Simulation summary

| crystal | symmetry | system | method | remark | surface energy per unit area [J m-2] |
|---|---|---|---|---|---|
| Be3ZnS2Se2(11-20) surface | R3m | 9.0 Å film | PET-OMat-S (machine-learned potential) | - | 0.28 |
| MoFe3 | P63/mmc | (0001) surface, 8.1 Å film | PBEsol | - | 2.94 |
| TaNbAsP(010) surface | Imm2 | 3.4 Å film | optB88-vdW | doubtful: it includes the strain energy of another functional's geometry | 1.90 |
| MgBi2O6 | P42/mnm | (100) surface, 9.7 Å film | LAK | doubtful: it includes the strain energy of another functional's geometry | 1.18 |
| RuNiAl2(110) surface | P4/mmm | 6.3 Å film | PBE | doubtful: it includes the strain energy of another functional's geometry | 1.92 |
| PdNiSi2(110) surface | P2_1/m | 8.6 Å film | PBEsol | - | 1.80 |
| B2 NiAl(110) surface | Pm-3m | 4.0 Å film | EAM (force field) | doubtful: this method may have relaxed the cell to another structure than the given one | 1.16 |
| TiWO5(100) surface | Pmn2_1 | 7.6 Å film | revPBE | doubtful: it includes the strain energy of another functional's geometry | 0.38 |
| TiRuSi(001) surface | Pnma | 14.5 Å film | PBE | - | 2.42 |
| LiMoC2(11-20) surface | R-3m | 9.2 Å film | PET-OMat-S (machine-learned potential) | - | 1.02 |
| MgZrRuGa(110) surface | F-43m | 6.8 Å film | PBEsol | - | 1.61 |
| rutile VO2 | P42/mnm | (001) surface, 7.1 Å film | PET-OMat-S (machine-learned potential) | - | 1.52 |